Computed values

the third transition state in the aqueous cleavage of the Ge-Ge bond of Ge(OH)2-Ge on an edge of a ten-atom cage cut from germanium and capped with H, as on a (100) face (a cluster model of germanium) by OH⁻, 3 further explicit waters, etchant at 1 mol/L, associative path; at this point: H transfer / ωB97M-V/SMD//B3LYP-D4 / central Ge atomic charge (IAO) 1.34 e / IAO-derived partial atomic charge on the Ge being displaced -0.15 e
reaction Mo(cyclo[CCHCHCHCH])(Cp)* → Mo(Cp)* + cyclo[CCHCHCHCH]* on Mo(111) / rev-vdW-DF2 (remark: this method puts whole depositions too far uphill; an adsorbate's ring lies on the surface, and has nearly left its metal) / reaction energy relative to isolated adsorbed species, without coadsorbate interactions -0.33 eV
amorphous indium gallium zinc oxide with an atomic ratio of In:Ga:Zn = 2:3:1, O atom (bonded to 2 Ga and 1 Zn; to 2 Ga and 2 Zn without the defect; 2.71 Å from the defect) at interstitial H (charge -1; as H on metal; nearest metals Ga at 1.7 Å, Zn at 1.8 Å, Ga at 2.7 Å, Ga at 3.1 Å and In at 3.2 Å) / HSE06 on r2SCAN geometries (remark: such values missed their lab check; a learned potential made the glass; usually not the lowest form at this charge) / ¹⁷O NMR quadrupolar coupling parameter C_Q 4.99 MHz
amorphous indium gallium oxide with an atomic In:Ga ratio of 3:1, O atom (bonded to 4 In; 3.82 Å from the defect) at interstitial H (charge -1; as a hydroxyl; nearest metals In at 2.5 Å, In at 2.5 Å, In at 2.6 Å, In at 2.8 Å and In at 3.2 Å) / LAK on r2SCAN geometries (remark: such values missed their lab check; a learned potential made the glass; metals trap two of the electrons, and in HSE06 such forms are almost never as stable as charge +1; includes a lasting rearrangement of the glass) / ¹⁷O NMR quadrupolar coupling parameter C_Q -3.27 MHz
bare θ-TaN(0001), ending in Ta, C atom (in C2H6N; bonded to 3 H and N, and to Ta of the surface; one of 2 alike) of reacted SiMe2(NMe2)2 (split into C4H12NSi (on Ta) and C2H6N (on Ta)), coverage 1.12 per nm² / r2SCAN on r2SCAN+rVV10 geometries (remark: the surface is metastable, as it has a lower form; other products may be lower) / initial-state Bader charge of C (no core hole) 0.19 e / C Bader charge (core-hole state, incl. hole charge) -0.83 e / core-hole-induced increase in the adsorbate's Bader electron count (overestimates CT) 0.67 / initial-state C 1s CLS range over like atoms (max − min) 0.06 eV
reaction MoF5* + H* → MoF4* + HF* on Si-terminated tetragonal MoSi2(112) precovered with 7.3 H per nm², supercell area of 1.24 nm² / harmonic transition-state theory on optB88-vdW//rev-vdW-DF2 (remark: the same calculation in rev-vdW-DF2 missed its lab check on clean surfaces' barriers; the surface itself rearranges; the layer rearranges into a higher form than its reference, and a lower one may exist; the path may rise further; only an estimate, as no saddle converged; may be too fast, as any rise to the separated fragments isn't counted; further bonds break past the saddle) / log10 of the forward rate constant in s⁻¹ at 200 °C, per site at unit coverages -6.0 / log10 of the forward rate constant in s⁻¹ at 300 °C, per site at unit coverages -2.6 / log10 of the forward rate constant in s⁻¹ at 400 °C, per site at unit coverages -0.2
product-side complex on the gas-phase ligand-exchange pathway from InF3 + In(CH3)3 to In(CH3)F2 + In(CH3)2F, in the singlet electronic state / PBE0-D3(BJ)//ωB97X-D3(BJ) (remark: not checked against measurements) / enthalpy at 298 K with respect to the infinitely separated reactants -278.0 kJ/mol
bare Si(100), with buckled dimers (p(2×2)), N atom (bonded to 2 C and Zr; one of 2 alike) of intact adsorbed Zr(NEtMe)4, coverage 0.42 per nm² / r2SCAN+rVV10 (remark: partly dissociated, with a bond stretched by over 18%) / length of the shortest nitrogen–carbon bond 1.46 Å / length of the longest nitrogen–carbon bond 1.47 Å / r(N-Zr) 2.06 Å / perpendicular height above the outermost heavy atom of the adsorbate-free substrate 3.3 Å